Computed values

formula, space group, theory, formation enthalpy [eV per atom]
orthorhombic Ba-Au-Ga compound Ba2Au3Ga, "Pmm2, no. 25", OFR2, -0.7